Computed values

Task: estimate the a fit to the RPA's screening (on r²SCAN's bands) result for B5O3N3 [P-62m].
Answer: screening parameter 1.40 Å⁻¹

Task: estimate the r²SCAN+U result for CsLiNi12Sb2O18 [C2/m].
Answer: G 33 GPa and Young's modulus of elasticity 89 GPa

Task: estimate the DFT-r2SCAN result for TbWN3 [Iba2] (remark: 4f moments left out).
Answer: magnetization M 0.00 Bohr magnetons per atom

Q: What does DFT-r2SCAN give for CuTiVS4 [Pmma] (remark: the magnetic order is undecided)?
A: The largest local moment is 1.65 μ_B, the magnetic polarization J is 0.19 T and the min(E_non-FM) − EFM is 3 meV per magnetic atom.

Task: estimate the DFT-r2SCAN result for Co3Ni4ZnGa4 [P-3m1].
Answer: G 57 GPa and Young's modulus of elasticity 154 GPa

Q: What does DFT-HSE06 give for SnSiSeS [P21/m]?
A: The computed direct band gap is 1.31 eV and the computed SOC-corrected band gap is 0.88 eV.

Q: What does r²SCAN+rVV10 give for ZnHfN2 [P3m1]?
A: The B0 is 208 GPa.

Q: What does r²SCAN0 give for ZnTaNbO6 [C2/m]?
A: The computed direct band gap is 5.47 eV, the volumetric mass density is 7.09 g/cm^3 and the energy relative to competing phases is 21 meV per atom.

Q: What does DFT-r2SCAN give for the (112) TaIrAs surface [Pnma] (remark: perhaps lowered by a distortion)?
A: The surface energy is 0.76 J/m2.

Task: estimate the DFT-r2SCAN result for MgTi3N [Pm-3m].
Answer: formation energy -0.78 eV/atom

Task: estimate the DFT-r2SCAN result for Ti2V3CrB2C4 [Pmmn].
Answer: G 210 GPa and Young's modulus of elasticity 508 GPa

Task: estimate the DFT-r2SCAN result for the (11-20) LiPb3SiSe4Br3 surface [P-3].
Answer: surface energy 0.19 J/m2

Q: What does DFT-r2SCAN give for MgZn4S5 [Pmn21]?
A: The B0 is 76 GPa.

Q: What does optB86b-vdW give for BSCl [P321]?
A: The formation energy is -0.70 eV/atom.

Task: estimate the DD-RSH-CAM with spin-orbit coupling result for In5P8S5 [C2].
Answer: offset of the lowest direct gap above the band gap calculated with DD-RSH-CAM 0.02 eV

Task: estimate the r²SCAN+rVV10 result for Sn2Te2Se [C2/m].
Answer: average volume per atom 30.5 Å³/atom

Task: estimate the r²SCAN+rVV10 result for Y9In3N2 [P-3m1].
Answer: average volume per atom 24.1 Å³/atom

Q: What does r²SCAN+rVV10 give for TiSnO4 [P2/c]?
A: The B0 is 220 GPa.

Q: What does DFT-r2SCAN give for Fe5Ge4 [I4/m]?
A: The magnetization M is 1.14 Bohr magnetons per atom.

Q: What does DFT-r2SCAN give for Pd5Tl3 [Cmcm]?
A: The average volume per atom is 18.4 Å³/atom.

Q: What does DFT-r2SCAN give for the (001) RuSbAs surface [P21/c] (remark: on (001), next to Ru)?
A: The activation barrier Ea for H2(ads) dissociation calculated with the r2SCAN functional is 0.06 eV, the energy of the H2 dissociation transition state with the r2SCAN functional is -0.55 eV and the r2SCAN dissociative adsorption energy of H2 (adjacent fragments) is -0.57 eV.

Task: estimate the DFT-r2SCAN result for LaPd2Ge2 [I4/mmm].
Answer: volumetric mass density 8.48 g/cm^3, energy relative to competing phases -26 meV per atom, cohesive energy (E_coh) 4.86 eV/atom and DOS at EF 0.52 per eV per atom

Task: estimate the r²SCAN+rVV10 result for CsNbWO5F2 [P21].
Answer: magnetization M 0.00 Bohr magnetons per atom

Q: What does r²SCAN+U give for Ni3MoO6 [R3]?
A: The magnetization M is 0.00 Bohr magnetons per atom.